Computed values

| Compound | Symmetry | Case | Theory | Remark | Result | measured |
|---|---|---|---|---|---|---|
| Mg2LaAu4Zn(11-20) | R-3m, no. 166 | 4.5 Å film | GGA-PBEsol | - | DOS within ~0.2 eV of EF 0.631 states/eV per atom | - |
| Ba2FeNbO6 | Fm-3m, no. 225 | neutral iron vacancy (V_Fe), 40-atom cell | r²SCAN | not the ground state; doubtful: the moment doesn't fit the electron count, so bands are partly filled on this k-mesh | M_tot per cell 13.72 μB; maximum local spin moment 3.680 μB | - |
| Al6PAs4Sb | Pm, no. 6 | tellurium at the antimony position (Te_Sb), 1 in 4 | r2SCAN+D3(BJ)-ATM+SOC | doubtful: it includes the strain energy of another functional's geometry | ΔE_sub 0.27 eV | - |
| orthorhombic WB | - | gallium at the boron position (Ga_B), 1 in 14 | SevenNet-0 (machine-learned potential) | - | ΔE_sub 1.73 eV | - |
| CaLaCuGa(110) | F-43m, no. 216 | 7.7 Å film | r2SCAN+SOC | - | DOS within ~0.2 eV of EF 0.675 states/eV per atom | - |
| A15 Nb3Pt | Pm-3n, no. 223 | rhodium at the platinum position (Rh_Pt), 1 in 8 | HSE | - | DOS within ~0.4 eV of EF 0.838 states/eV per atom | - |
| ScVSb | - | (001)-cut slab, about 13 Å thick (on the ordered crystal's own axes) | r²SCAN | - | workfunction 3.73 eV | - |
| FeCo2Ga | Fm-3m | Ta substituting for Ga, 1 in 8 | GGA-PBEsol | - | ΔE_sub 0.73 eV | - |
| Nb2O5 | P-1, no. 2 | aluminum at the niobium position (Al_Nb), 1 in 8 | r2SCANh | doubtful | calculated largest Eg near the Fermi energy 1.221 eV | undoped Nb2O5 (amorphous): band gap = 3.4 eV |
| Mg3CuAl3Ge2(10-10) | P-62m, no. 189 | 17.4 Å film | r²SCAN | - | workfunction 3.91 eV | - |
| Nb10Ge7 | P-31m | (11-20) surface, 7.8 Å film | r2SCAN+rVV10 | doubtful: it includes the strain energy of another functional's geometry | surface energy 2.46 J/m² | - |
| MgTl2Cl4 | C2/m | (110) surface, 10.8 Å film | HSE | - | calculated energy band gap 4.59 eV | - |
| Sc5SnTe5(100) | C2/m, no. 12 | 6.1 Å film | r²SCAN | - | workfunction 4.02 eV | - |
| La2ScPt3Si4 | P-4m2, no. 115 | neutral lanthanum vacancy (V_La), 30-atom cell | mBEEF | - | DOS within ~0.4 eV of EF 0.461 states/eV per atom | - |
| YAl | Pm-3m | (110) surface, 7.6 Å film | HSEsol | - | DOS within ~0.2 eV of EF 0.642 states/eV per atom | - |
| RuAg2SOF4 | Cm | - | PBEsol+DMFT | - | largest long-lived d-shell local moment in the paramagnetic state 0.000 μB; largest equal-time local magnetic moment of any d shell 1.403 μB | - |